Simulation summary

monoclinic HfO2 (P21/c), interstitial W, charge +3, spin 1/2, about C1 symmetry, nucleus: O with 1 W at 2.05 Å and 3 Hf at 2.17 to 2.19 Å, 2.05 Å from the atom with the most spin by HSE06 (remark: the sign means little, as η is near 1) -> ¹⁷O NQCC 3.04 MHz, η 0.99
alpha-quartz SiO2 (P3221), B on Si's site next to B on Si's site, charge -1, spin 1/2, about C1 symmetry, nucleus: O with 1 B at 1.43 Å and 1 Si at 1.59 Å, 2.4 Å from the atom with the most spin by r²SCAN on HSE06 geometries -> ¹⁷O NQCC -6.06 MHz, local spin population from Voronoi analysis 0.041 electrons